crystal & case & method & remark & result \\
\hline
amorphous In-Ga mixed oxide with a molar In-to-Ga ratio of 1:5 & O atom (bonded to 1 In and 2 Ga; 3.94 Å from the defect) at an O vacancy holding two H (charge +2; as one H on metal and a hydroxyl; the missing O was bonded to 3 Ga; nearest metals Ga at 1.9 Å, Ga at 2.2 Å, Ga at 2.3 Å, In at 3.5 Å and Ga at 3.7 Å) & DFT-r2SCAN & such values missed their lab check; a learned potential made the glass & ¹⁷O NMR quadrupolar coupling parameter C_Q 4.66 MHz; EFG asymmetry parameter η 0.10 \\
amorphous In-Ga mixed oxide with a molar In-to-Ga ratio of 2:1 & O atom (bonded to 3 In and 1 Ga at 1.89 to 2.65 Å), quenched sample no. 8, free of defects & r2SCAN with semicore states & such values missed their lab check; a learned potential made the glass & ¹⁷O NMR quadrupolar coupling parameter C_Q 4.65 MHz \\
amorphous oxide with a metal composition of In:Ga:Zn = 1:1:2 & O atom (bonded to 2 Ga and 1 Zn; 3.11 Å from the defect) at interstitial H (charge -1; as H on metal; nearest metals Zn at 1.6 Å, Ga at 1.7 Å, Ga at 3.5 Å, In at 3.5 Å and In at 3.6 Å) & LAK on r2SCAN geometries & such values missed their lab check; a learned potential made the glass; usually not the lowest form at this charge & ¹⁷O NMR quadrupolar coupling parameter C_Q 5.00 MHz \\
amorphous oxide with a metal composition of In:Ga:Zn = 4:1:1 & O atom (bonded to 2 In and 2 Zn; 3.73 Å from the defect) at an O vacancy holding two H (charge +2; as one H on metal and a hydroxyl; the missing O was bonded to 4 In; nearest metals In at 2.1 Å, In at 2.3 Å, In at 2.5 Å, In at 2.6 Å and Ga at 3.3 Å) & HSE06 on r2SCAN geometries & such values missed their lab check; a learned potential made the glass & ¹⁷O NMR quadrupolar coupling parameter C_Q 3.03 MHz \\
amorphous Ga-Zn mixed oxide with a molar Ga-to-Zn ratio of 1:2 & O atom (neighbours Zn at 1.92 Å (which has 4 O), Zn at 1.93 Å (4 O), Zn at 2.02 Å (3 O), Zn at 2.06 Å (5 O); 3.53 Å from the defect) at an O vacancy (charge 0; the missing O was bonded to 1 Ga and 3 Zn; nearest metals Zn at 1.7 Å, Zn at 1.8 Å, Zn at 1.9 Å, Ga at 3.0 Å and Zn at 3.2 Å) & HSE06 on r2SCAN geometries & such values missed their lab check; a learned potential made the glass; includes a lasting rearrangement of the glass & ¹⁷O NMR quadrupolar coupling parameter C_Q -1.82 MHz; EFG asymmetry parameter η 0.65 \\
amorphous oxide with a metal composition of In:Ga:Zn = 2:3:1 & O atom (of a hydroxyl; neighbours Zn at 1.96 Å (which has 4 O), Zn at 2.13 Å (5 O); H at 0.970 Å; 0.97 Å from the defect) at interstitial H (charge -1; as a hydroxyl; nearest metals Zn at 2.3 Å, Zn at 2.4 Å, Ga at 2.5 Å, Ga at 2.6 Å and Zn at 2.7 Å) & DFT-r2SCAN & such values missed their lab check; a learned potential made the glass; metals trap two of the electrons, and in HSE06 such forms are almost never as stable as charge +1 & ¹⁷O NMR quadrupolar coupling parameter C_Q -5.24 MHz; EFG asymmetry parameter η 0.74 \\
amorphous Ga$_2$O$_3$ (a-Ga$_2$O$_3$) & O atom (bonded to 3 Ga; 3.01 Å from the defect) at interstitial H (charge -1; as a hydroxyl; nearest metals Ga at 2.3 Å, Ga at 2.3 Å, Ga at 2.4 Å, Ga at 2.5 Å and Ga at 2.9 Å) & DFT-r2SCAN & such values missed their lab check; a learned potential made the glass; metals trap two of the electrons; includes a lasting rearrangement of the glass & ¹⁷O NMR quadrupolar coupling parameter C_Q 6.02 MHz; EFG asymmetry parameter η 0.22 \\
amorphous Ga-Zn mixed oxide with a molar Ga-to-Zn ratio of 1:1 & O atom (bonded to 1 Ga and 2 Zn at 1.84 to 1.99 Å), quenched sample no. 3, free of defects & LAK on r2SCAN geometries & such values missed their lab check; a learned potential made the glass & ¹⁷O NMR quadrupolar coupling parameter C_Q 4.10 MHz \\